| crystal | symmetry | case | functional | remark | result |
|---|---|---|---|---|---|
| HfZrO4 | Pc | La on Zr's site next to a vacancy of O, on the O site with 1 Hf + 2 Zr neighbours at a mean 2.11 Å, net spin 0 μB at charge +1 and 1 μB at charge 0 | HISS | the host also self-traps holes; such barriers missed their lab check, and real ones can be far lower | Marcus capture barrier (hole capture at charge 0) 2.35 eV |
| excess Au atom in non-crystalline Ti$_{38}$B$_{25}$N$_{37}$ | - | initial guess: largest voids, structure relaxed, mean across sites | PBEsol on r2SCAN geometries | not checked against measurements; a learned potential made the glass | solution energy (against bulk Au) 1.62 eV |
| SiH(CH$_{3}$)$_{3}$* → SiH(CH$_{3}$)$_{2}$* + CH$_{3}$* step on acac-precovered Ir(111) (3.1 acac nm⁻²) | - | 1.61 nm² cell, acac: acetylacetonate | harmonic transition-state theory on r2SCAN+rVV10//rev-vdW-DF2 | the same calculation in rev-vdW-DF2 missed its lab check on clean surfaces' barriers; the layer has a lower arrangement that the search missed; the layer rearranges into a lower form than its reference; the search may have missed a lower arrangement of the layer; the barrier may be too low, as DFT didn't follow the whole path; may be too fast, as any rise to the separated fragments isn't counted | log10 of the forward rate constant in s⁻¹ (200 °C) -15.9; log10 of the forward rate constant in s⁻¹ (300 °C) -11.1; log10 of the forward rate constant in s⁻¹ (400 °C) -7.7; log10 of the reaction probability per collision from the gas (300 °C, if the layer doesn't block it) -23.9 |
| amorphous In-Ga oxide (In:Ga = 1:1) | - | Ga atom (neighbours O at 1.83, 1.84, 1.85 and 1.88 Å; nearest metal Ga at 2.81 Å), defect-free, quenched sample 8 | r2SCAN meta-GGA | not checked against measurements; a learned potential made the glass | initial-state Ga 1s binding-energy shift (relative to its element's mean in the defect-free film) -0.03 eV |
| a-InZnO (In:Zn = 1:5) | - | O atom (bonded to 2 In and 2 Zn; 2.91 Å from the defect) at interstitial H (charge +1; as a hydroxyl; nearest metals Zn at 2.2 Å, Zn at 2.4 Å, Zn at 2.6 Å, Zn at 2.7 Å and In at 2.8 Å) | HSE06 on r2SCAN geometries | such values missed their lab check; a learned potential made the glass; the sign means little, as η is near 1 | quadrupole coupling C_Q of ¹⁷O -1.71 MHz |
| a-GaZnO (Ga:Zn = 2:1) | - | O atom (bonded to 2 Ga and 1 Zn; 3.97 Å from the defect) at an O vacancy with one H 2.5 Å away (charge -1; as H on metal; the missing O was bonded to 2 Ga and 2 Zn; the metals nearest to the vacant site are Zn at 1.6 Å, Ga at 2.1 Å, Ga at 2.2 Å, Zn at 2.4 Å and Ga at 3.6 Å) | r2SCAN meta-GGA | not checked against measurements; a learned potential made the glass; metals trap two of the electrons; without the cell's charged background, about 0.2 eV higher per unit of positive charge; with the core hole its sign may differ | initial-state O 1s binding-energy shift (relative to its element's mean in the defect-free film) 0.07 eV; initial-state O 1s binding-energy shift (relative to the same atom without the defect) 0.03 eV |
| α-cristobalite SiO$_{2}$(101) with 4.9 single Si-OH groups per nm² | - | reaction O-VOCl2* + NH3 → O-VOCl(NH2)* + HCl (co-reactant's ligand exchange; following O-H* + VOCl3 → O-VOCl2* + HCl; the grafted V is bonded to one O of the surface), slab model with a 1.63 nm² lateral cell | RPBE//r2SCAN+rVV10 | not checked against measurements | adsorption energy before reaction (negative if bound) -0.32 eV; reaction energy (from the separated reactants to the separated products) 0.60 eV; reaction energy (from the separated reactants to the separated products, at the best site found) 0.57 eV; reaction energy (from the separated reactants to the adsorbed products, before desorption) 0.58 eV; desorption energy of the gaseous product 0.02 eV |
| second intermediate in the aqueous oxidation of the Si-Si bond of SiF3-SiH3 (a cluster model of silicon) by H2O2 with NH3 | - | 3 further explicit waters, etchant at 1 mol/L, its parts already together, multistep oxidation; at this point: adduct | ωB97M-V/SMD//B3LYP-D4 | - | Si-Si Wiberg bond order (bond to the leaving group) 0.86; intrinsic atomic orbital charge on the central Si 1.65 e; intrinsic atomic orbital charge on the leaving Si 0.27 e; Si-O Wiberg bond order (new bond) 0.56 |
| S adatom on Os(0001) | - | - | GGA-PBEsol | the same calculation in r2SCAN+rVV10 missed its lab check on barriers | hopping diffusion barrier in the easiest direction 0.614 eV |
| Ge(100)-(2×1), with one H on each dimer atom | - | band of the symmetric N-C stretch of CH3 bonded to N (3 modes per cell) at the reacting site after the step Ge-H* + Hf(NMe2)4 → Ge-Hf(NMe2)3* + HNMe2, 1.3 nm² cell | GGA-PBEsol | not checked against measurements; the product may have lower forms; rough, from few k-points | infrared intensity (per cell, summed over both in-plane directions) 320 km/mol |
| H$_{2}$O* → OH* + H* on Hf/N-terminated HfN(100) | - | - | rev-vdW-DF2 | not checked against measurements | reaction energy (each species adsorbed separately) -1.31 eV |
| wet-etch scission of the Si-O bond in the silicon oxynitride cluster Si(NH$_{2}$)$_{2}$(OH)-OSiH$_{3}$ by HF plus H$_{3}$PO$_{4}$ | - | 3 extra explicit H2O, [preassociated etchant] = 1 M, associative alternative to the lowest-energy path found | r2SCAN-D4/SMD//B3LYP-D4 | this method missed its lab check | Gibbs energy barrier at 25 °C (largest rise from the reactants or any minimum reached first) 60.9 kJ/mol |
| the gas-phase abstraction Rh(Me-amd)(CO)2 + H → Rh(CH3NC(CH3)NCH2)(CO)2 + H2 | - | Me-amd: N,N'-dimethylacetamidinate | ωB97X-D3(BJ) | - | reaction entropy at 298 K and 1 bar 9.6 J/(mol K) |
| association complex formed by MoOCl$_{3}$ and Al(C$_{2}$H$_{5}$)$_{3}$ in the gas phase before they exchange ligands to yield MoO(C$_{2}$H$_{5}$)Cl$_{2}$ and Al(C$_{2}$H$_{5}$)$_{2}$Cl | - | in the doublet electronic state | PBE0-D3(BJ)//ωB97X-D3(BJ) | not checked against measurements | enthalpy at 298 K relative to the separated reactants -51.5 kJ/mol |
| structurally amorphous W$_{72}$B$_{18}$N$_{10}$ | - | rapidly cooled from the liquid state | GGA-PBEsol | a learned potential made the glass | density 17.2 g/cm³ |
| amorphous In-Ga oxide (In:Ga = 1:5) | - | H atom (neighbours Ga at 1.61 Å (which has 4 O); nearest O at 2.71 and 2.81 Å) at an O vacancy holding one H (charge 0; as H on metal; the missing O was bonded to 1 In and 2 Ga; nearest metals Ga at 1.9 Å, In at 2.2 Å, Ga at 2.3 Å, Ga at 3.1 Å and Ga at 3.5 Å) | HSE06 on r2SCAN geometries | a learned potential made the glass; this form is never the stable one in HSE06 | net s spin on the atom (in its PAW sphere) 0.001 electrons |
| ferroelectric orthorhombic hafnium oxide | - | lanthanum on the hafnium site neighboring fluorine on the oxygen site, charge -1, spin 1/2, on the O site with 3 Hf at a mean 2.10 Å, about C1 symmetry, nucleus: La with 7 O at 2.20 to 2.77 Å and 1 F at 2.47 Å, part of the defect, 3.82 Å from the atom with the most spin | HSE06 hybrid DFT | hardly checked against measurements for such a metal; this charge is never the stable one; the electron may be partly the host's own; the isotropic part lacks core polarization | isotropic ¹³⁹La hyperfine coupling a 2.75 MHz; axial ¹³⁹La hyperfine coupling b (A∥ = a + 2b) 0.80 MHz |
| a-InGaZnO$_{4}$ cooled at a rate of 3 × 10¹² K/s | - | In atom (bonded to 5 O; 2.68 Å from the defect) at interstitial H (charge +1; as a hydroxyl; nearest metals Ga at 2.2 Å, Zn at 2.4 Å, Zn at 2.4 Å, Zn at 2.5 Å and In at 2.7 Å) | LAK on r2SCAN geometries | such values missed their lab check, which had only other elements; a learned potential made the glass | quadrupole coupling C_Q of ¹¹⁵In 284 MHz |
| gas-phase ligand-exchange reaction SnH$_{2}$(CH$_{3}$)$_{2}$ + AlH$_{3}$ → SnH$_{3}$(CH$_{3}$) + AlH$_{2}$(CH$_{3}$) | - | - | r2SCAN-D4//ωB97X-D3(BJ) | not checked against measurements | activation enthalpy at 298 K (from separated reactants, singlet path) 15.7 kJ/mol |
| hydroxylated α-Al$_{2}$O$_{3}$(0001) with 5.1 terminal and 5.1 bridging OH per nm² | - | etch step *Al + *OH + HBr(g) → *Al-Br + H2O(g) (HBr turning OH into H2O), simulation box with 1.37 nm² in-plane area | rev-vdW-DF2//r2SCAN+rVV10 | not checked against measurements; a better way to the gas may need less; other bonds change too | desorption energy of the gaseous product 0.93 eV |
| free-standing (101) slab of tetragonal (P42/nmc) HfO$_{2}$ with 6 cation layers | - | indexed on a 3.6 × 3.6 × 5.2 Å cell, with 2 H2O taken up on each face, doped with 1 Si for Hf per 45 Å² cell, dopants in the second cation layer at the face with the lower vacuum level before doping | one-shot HSE06 on r2SCAN+rVV10 orbitals and geometries | not checked against measurements | solution energy (taking up α-cristobalite and giving off monoclinic HfO2) 0.596 eV per Si |
| H-covered InN(0001)-2×2 with N adatoms | - | reaction GeH4(g) + H* → GeH3* + H2(g) (exchange with a surface group; the molecule's H atom bonds to the surface group's H atom, and the rest of the molecule stays on the surface) at a surface N adatom, 1.30 nm² cell | transition-state theory on RPBE//r2SCAN+rVV10 | not checked against measurements | log10 of the rate of crossing the barrier in s⁻¹ (from the gas at 1 Torr, per free site, 400 °C) -10.1; log10 of the rate of crossing the barrier in s⁻¹ (from the gas at 1 Torr, per free site, 550 °C) -7.7; log10 of the rate of crossing the barrier in s⁻¹ (from the gas at 1 Torr, per free site, 700 °C) -6.0 |
| splitting of adsorbed Ta(CH$_{3}$)$_{2}$ into adsorbed Ta(CH$_{2}$)(CH$_{3}$) and one hydrogen adatom on the nitrogen-terminated (10$\bar{1}$1) plane of epsilon-phase TaN | - | - | r2SCAN+rVV10//rev-vdW-DF2 | the same calculation in rev-vdW-DF2 missed its lab check | activation barrier from the adsorbed reactant 0.47 eV |
| SiHCl2 adsorbed on Si-terminated IrSi(011) (axes b < a < c) precovered with 2.5 CH2CHCH2 per nm² | - | slab area 1.57 × 10⁻¹⁴ cm² per cell | r2SCAN+rVV10//rev-vdW-DF2 | the same calculation in rev-vdW-DF2 missed its lab check on clean surfaces | formation energy (against HCl(g), SiH4(g) and H2(g)) -3.09 eV |
| gallium antimonide | F$\bar{4}$3m | CTB on (111), twin related by rotation about the plane normal, not by reflection | LDA on r2SCAN geometries | not checked against measurements | fault energy 21.7 mJ/m² |
| gaseous Al(CH3)(NH2)Cl | - | - | ωB97X-D3(BJ) | - | dipole moment 2.40 D |
| cobalt | P6$_{3}$/mmc | (0001) cleavage through a layer of substitutional Ir on Co sites, iridium sheet concentration 4.78/nm², equivalent to 1 in every 4 primitive planar cells, neutral supercell, split at an interlayer distance of 1.98 Å | r2SCAN+rVV10 on rescaled PBEsol geometries | not checked against measurements | change in the rigid work of separation per Ir atom (from the pure crystal's) -0.18 eV; peak traction (in rigid separation, estimated at PBEsol's peak opening) 35.7 GPa; relative change in the peak traction (from the pure crystal's, estimated at PBEsol's peak opening) -3.2 % |
| 4H-SiC | P63mc | Re on C's site, 4H polytype, quasi-cubic (k) C site, charge +1, 2 unpaired electrons, Re relaxed off the site, no free-carrier scattering, 1e20 defects/cm³, averaged over directions | PBEsol (partly with r2SCAN force constants) + T-matrix and Boltzmann transport | the same calculation in r2SCAN missed its lab check on dopants that give free carriers; the defect's scattering is probably a little low; leaves out scattering by the defect's spin or reorientation; from a small supercell, whose images affect the defect strongly | lattice thermal conductivity at 200 K 136 W/(m K); lattice thermal conductivity at 400 K 82.7 W/(m K); lattice thermal conductivity at 600 K 63.2 W/(m K) |
| Nb self-diffusion along the Σ5 (210)[001] symmetric tilt grain boundary in bcc Nb | - | - | RPBE | the same calculation in r2SCAN missed its lab check | activation energy including any defect formation (along [001]) 0.65 eV |
| interstitial O in a stack of amorphous HfO2 and amorphous SiO2 between TiN(001) electrodes with 1.7 more O per nm² | - | 9.4 Å from the electrode's outer plane at interface 1 (with the amorphous HfO2) and 2.8 Å from the boundary between the oxides, in the amorphous HfO2, 8.6×10¹³ per cm² | LAK | one site in one model; includes another atom's leaving its site; includes a wider rearrangement of the stack; only one void was searched; not checked against measurements | formation energy at the electrode's Fermi level (against O2 molecules) -6.53 eV |
| hexagonal 2H-MoSe$_{2}$ (P63/mmc) with Se sites 2.08% occupied by Ge (6.7×10²⁰ dopants/cm³) | - | layered bulk, periodic dopants (q = 0), undoped r2SCAN+rVV10 cell, w/o SOC | TASK on r2SCAN+rVV10 geometries | not checked against measurements; one dopant per cell can't show mixed charge states | number of free carriers per dopant in the host's bands 0.00 |
| Co dopant at the coincidence-site-lattice interface between Rh(111) and two stacked graphene sheets | - | one solute per 0.81 nm² of interface, 13:16 surface-cell match, rotation angle 13.9°, graphene under -1.6% and -1.6% in-plane strain | r2SCAN+rVV10 | the same calculation in r2SCAN missed its lab check; an idealized interface, with no sites tried inside the graphene; the host has moments that may be an artifact | Rice-Wang change in the work of separation per solute atom (negative if embrittling) (solute on the Rh fracture surface) 0.01 eV; change in the work of separation per area (solute on the Rh fracture surface) 0.00 J/m² |